Crystal	Symmetry	Case	Theory	Remark	Density of states within about 0.4 eV of the Fermi level [states/eV per atom]
monoclinic Ta6MoC7	C2/m, #12	neutral vacancy on the carbon sublattice (V(C)) (site 3 of 4), supercell of 42 atoms	HSE	-	0.266
MgGa2	Fd-3m	neutral Mg vacancy, 48-atom cell	DFT-LDA	doubtful	0.448
cubic Pt6ZnSb	Fm-3m, #225	neutral vacancy on the platinum sublattice (V(Pt)), supercell of 32 atoms	GGA-PBEsol	-	0.534
hexagonal SrNi2Ga9	P6/mmm, #191	lead dopant on a gallium site (Pb(Ga)) (2-fold site), substituted fraction x = 1/18	GGA-PBEsol	-	0.376